Crystal  System  Method  Remark  Result
bilayer-stepped 4H-SiC(0001), otherwise H-saturated  reaction SiH4(g) → SiH3* + H* (dissociative adsorption; SiH3 goes to the C atom and H to the Si atom) at an atom of a step's edge and the lower terrace's nearest (bare C and bare Si), 2.62 nm² slab cell  transition-state theory on r2SCAN+rVV10  this method missed its lab check on barriers  log10 of the gas-surface reaction rate in s⁻¹ per free site at a reactant gas pressure of 1 Torr and 1100 °C 3.8; log10 of the gas-surface reaction rate in s⁻¹ per free site at a reactant gas pressure of 1 Torr and 1350 °C 3.9; log10 of the gas-surface reaction rate in s⁻¹ per free site at a reactant gas pressure of 1 Torr and 1600 °C 4.0
the gas-phase reaction TeCl(NEtMe) → TeCl + NEtMe  -  ωB97M(2)//PBE0-D3(BJ)  not checked against measurements; spin-orbit coupling is treated only roughly  bond dissociation enthalpy (BDE) at 298 K 202.9 kJ mol⁻¹